Mg₃La₂O₆ [No. 160]
functional: HSEsol
effective mass of electrons: 0.56 m₀

L12 uranium trialuminide, +2.25% uniaxial strain parallel to [001]
functional: HSEsol
remark: not the ground state; doubtful; without LO-TO splitting
maximum zone-center phonon frequency (no LO-TO splitting): 281 1/cm